compound & space group & case & method & average volume per atom [Å³/atom] \\
\hline
Ag3 Cd3 Mg2 & P-6m2 & -0.8% [1-100] uniaxial strain & DFT (PBEsol) & 18.3 \\
RbYIn2Br6 & R3 & - & DFT (PBEsol) & 38.1 \\
La1 Se1 Te1 Tl1 & P-6m2 & (0001)-plane biaxial strain: -1.6% & DFT (PBEsol) & 32.7 \\
MgNiAg4Si2S8 & Amm2 & - & r2SCAN meta-GGA & 20.8 \\